CCSD(T)//ωB97X-D3(BJ) gives the gas-phase insertion WCl5 + SiCl2 → W(SiCl3)Cl4 (remark: the same calculation in ωB97M-V missed its lab check on transition metals' reaction enthalpies; strong spin-orbit coupling is left out) an enthalpy change of the reaction at 298 K of -157.3 kJ/mol.

r²SCAN-D4//ωB97X-D3(BJ) gives the bimolecular gas-phase addition step H2 + MoOCl3 → MoH(OH)Cl3 (remark: not checked against measurements) an enthalpy change of the reaction at 298 K of 72.0 kJ/mol.

CCSD(T)//ωB97X-D3(BJ) gives the bimolecular gas-phase addition step H2 + WOF4 → WH(OH)F4 (remark: not checked against measurements) an enthalpy change of the reaction at 298 K of 123.5 kJ/mol.

PBE0-D3(BJ) predicts that the gas-phase reaction AlMe3 + H2O → AlMe2(OH) + CH4 (remark: not checked against measurements) has a reaction enthalpy ΔH_r at T = 298 K of -137.7 kJ/mol and a ΔS of reaction at T = 298 K and p = 1 bar of -7 J/(mol K).

ωB97M-V//ωB97X-D3(BJ) predicts that the gas-phase reaction Hf(CH3)2Cp2 + SiH(OSiH3)3 → HfH(CH3)2Cp + Si(OSiH3)3(cyclo[CHCHCHCHCH]) (second reactant: a molecular model of a hydride; surface modeled: silica) (remark: not checked against measurements) has an enthalpy change of the reaction at 298 K of 166.3 kJ/mol, a ΔG of reaction at 100 °C and 1 bar of 152.5 kJ/mol, a ΔG of reaction at 200 °C and 1 bar of 149.0 kJ/mol, a ΔG of reaction at 300 °C and 1 bar of 145.6 kJ/mol and a ΔG of reaction at 400 °C and 1 bar of 142.0 kJ/mol.

ωB97M-V//PBE0-D3(BJ) predicts that the gas-phase reaction Al(N(CH3)2)2(acac) → Al(N(CH3)2)2 + acac (acac: acetylacetonate) (remark: not checked against measurements) has a reaction enthalpy Δ_rH at T = 298 K of 572.7 kJ/mol.

PBE0-D3(BJ)//ωB97X-D3(BJ) predicts that the oxidative addition (OA) of gaseous CH4 to gaseous Ir(acac)(CO)2 giving gaseous IrH(acac)(CH3)(CO)2 (acac: acetylacetonate) (remark: the same calculation in ωB97M-V missed its lab check on transition metals' reaction enthalpies; a species has a lower, rearranged form) has an enthalpy change of the reaction at 298 K of 59.0 kJ/mol.

PW6B95-D3(BJ)//ωB97X-D3(BJ) gives the homogeneous gas reaction in which AlF3 and Al(CH3)3 swap ligands to yield Al(CH3)F2 and Al(CH3)2F (remark: not checked against measurements) an enthalpy change of the reaction at 298 K of -40.8 kJ/mol.

r²SCAN-D4//ωB97X-D3(BJ) gives the O-atom transfer MoOCl3(g) + CO(g) → MoCl3(g) + CO2(g) (remark: the same calculation in ωB97M-V missed its lab check on transition metals' reaction enthalpies) an enthalpy change of the reaction at 298 K of 38.2 kJ/mol.

ωB97M(2)//PBE0-D3(BJ) predicts that the gas-phase reaction Rh(acac)(cod) + H2 → RhH(cod) + Hacac (acac: acetylacetonato, cod: 1,5-cyclooctadiene) (remark: not checked against measurements) has a reaction enthalpy ΔH_r at T = 298 K of 193.6 kJ/mol.

RPBE//PBE0-D3(BJ) gives the gas-phase reaction Al(CH2CHCH2)(N(CH3)2)2 → Al(N(CH3)2) + CH3N(CH3)CH2CHCH2 (remark: not checked against measurements) a reaction enthalpy Δ_rH at T = 298 K of 180.5 kJ/mol.

PBE0-D3(BJ)//ωB97X-D3(BJ) predicts that the protonolysis reaction InF3(g) + N2H4(g) → In(NH2NH)F2(g) + HF(g) has an enthalpy change of the reaction at 298 K of 26.9 kJ/mol.